crystal; space group; case; method; remark; result
Fd-3m Si_(1−x)Te_x with x = 1.85% (9.2×10²⁰ substitutional Te atoms per cm³); -; periodic neutral impurities, r2SCAN lattice of the undoped host, spin-orbit coupling neglected; LAK on r²SCAN geometries; not checked against measurements; "εF − εc for rigid undoped-host bands at matched electron concentration 0.375 eV; Fermi-level DOS of the undoped crystal in the rigid-band approximation (RBA) at the same electron density n 8.6e+21 per eV per cm³"
decomposition of adsorbed Si3H8 to adsorbed SiH3SiH2SiH2 and adsorbed H on silicon-terminated tetragonal MoSi2(112) with 16.9 extra silicon atoms preadsorbed per square nanometer; -; slab area 1.24 × 10⁻¹⁴ cm² per cell; rev-vdW-DF2; "this method missed its lab check on clean surfaces' barriers; the surface itself rearranges; the layer rearranges into a lower form than its reference; the layer has a lower arrangement that the search missed; counts from the reactant's rearranged layer"; "activation barrier relative to the adsorbed reactant 0.50 eV; reverse barrier referenced to the products adsorbed separately 1.79 eV"
NH2/H-terminated AlN(10-10), with one NH2 per surface Al and one H per surface N; -; "reaction N-AlMe2* + NH3 + NH3 → N-AlMe(NH2)* + CH4 + NH3 (co-reactant's ligand exchange; following N-H* + AlMe3 → N-AlMe2* + CH4; the grafted Al is bonded to one N and one NH2 of the surface), slab model with a 0.93 nm² lateral cell"; r²SCAN+rVV10; -; "ZPE contribution to the surface reaction barrier Ea, referenced to the adsorbed reactant -0.09 eV; zero-point correction to ETS, with the separated reactants as the zero of energy 0.07 eV; zero-point correction to the co-adsorption energy of both molecules before reaction 0.16 eV; ZPE(separated products) − ZPE(separated reactants) 0.01 eV"
PSG with a 1:8 P:Si atomic ratio (modeled as Si32P4O74); -; reaction Si-O + HCl → Si-Cl + H-O of one molecule with one Si-O bond, bond with min. ETS among those tested; r²SCAN on r²SCAN+rVV10 geometries; "barely checked against measurements; the glass is a bond-switching model; probably about 0.2 eV too low, to judge by coupled cluster on molecules"; ETS − E(lowest state of the molecule beside the bond) 0.96 eV
atomic O adsorbed on hydroxylated α-Al2O3(1-102), with 4.1 terminal OH and 4.1 bridging OH per nm²; -; coverage of 0.82 nm⁻²; RPBE-D3//r²SCAN+rVV10; "not checked against measurements; a bond of the surface opens"; "ΔE_ads (negative means binding) -2.47 eV; adsorption energy per half O2 molecule consumed, free O2 as reference 0.43 eV"
F_O defect in a-In-Ga-Zn-O with a cation ratio of In:Ga:Zn = 1:1:2; -; at an O site with original bond lengths of 1.80 and 1.88 Å (Ga–O) and 1.96 Å (Zn–O); HSE06 (relaxed in HSE06); "a learned potential made the glass; not checked against measurements; one site in one model"; E_CBM - E(+/-) -0.43 eV
gas-phase reaction AlEt2Cl → AlEt2 + Cl; -; -; PBE0-D3(BJ); not checked against measurements; "bond strength as the dissociation enthalpy at T = 298 K 499.9 kJ mol⁻¹; ΔS_rxn at 298 K and 1 bar 131 J/(mol K)"
cubic ZrC; Fm-3m; interstitial Ru atom; PBEsol on r²SCAN geometries; not checked against measurements; solution energy of Ru relative to bulk Ru 7.69 eV